First-principles data

PtPd2NiSi4 (Pm), neutral Pd vacancy (next to 2 Pd, 2 Pt and 6 Si), 32-atom cell by RPBE => DOS within ~0.4 eV of E_F 0.297 states/eV per atom
SnGeCSi5 (P1, No. 1) by DFT (r2SCAN) => DOS within ~0.4 eV of E_F 0.122 states/eV per atom
ordered Bi2Te0.5Se0.5 (P-3m1, No. 164), Br replacing Te, with 25% bromine by WC (remark: doubtful) => DOS within ~0.4 eV of E_F 0.416 states/eV per atom
Zr3NbC4 (R-3m), neutral C vacancy (next to 3 Nb and 3 Zr), 32-atom cell by DFT-PBEsol => DOS within ~0.4 eV of E_F 0.261 states/eV per atom
YLuB4C4 (P4/m, No. 83), neutral C vacancy, 40 atoms/cell by r2SCAN+rVV10 => DOS within ~0.4 eV of E_F 0.168 states/eV per atom
Li2AgSn (F-43m, No. 216), Pd replacing Ag, substitution level 1/8 by PW91 => DOS within ~0.4 eV of E_F 0.269 states/eV per atom
ZrNi4As2 (P4_2/mnm, No. 136) by DFT (r2SCAN) => DOS within ~0.4 eV of E_F 0.690 states/eV per atom
PtAs (P6_3/mmc, No. 194), Ge replacing As, with 25% germanium by DFT-PBE => DOS within ~0.4 eV of E_F 0.464 states/eV per atom
ordered Ta0.5Nb0.5Al3 (C2/m, No. 12), Ga replacing Al (next to 8 Al, 2 Nb and 2 Ta), substitution level 1/18 by DFT (LDA) => DOS within ~0.4 eV of E_F 0.167 states/eV per atom
PtPdSi2 (Pmn2_1, No. 31) by DFT-PBE => DOS within ~0.4 eV of E_F 0.254 states/eV per atom
titanium monosulphide (TiS) (P-6m2, No. 187) by DFT-PBEsol => DOS within ~0.4 eV of E_F 0.311 states/eV per atom
NbWAl10 (P312, No. 149), neutral Nb antisite on the Al site (site 1 of 5), 36 atoms/cell by DFT-PBE => DOS within ~0.4 eV of E_F 0.252 states/eV per atom
SnP3 (R-3m) by DFT-PBEsol => DOS within ~0.4 eV of E_F 0.225 states/eV per atom
GeSb2Te4 (R-3m), neutral Sb vacancy, 28-atom cell by DFT-PBE => DOS within ~0.4 eV of E_F 0.505 states/eV per atom
Hf5NbC6 (C2/m, No. 12) by optB88-vdW => DOS within ~0.4 eV of E_F 0.184 states/eV per atom
ThRh2Si2 (I4/mmm, No. 139), Al replacing Si, substitution level 1/10 by r2SCAN+rVV10 => DOS within ~0.4 eV of E_F 0.494 states/eV per atom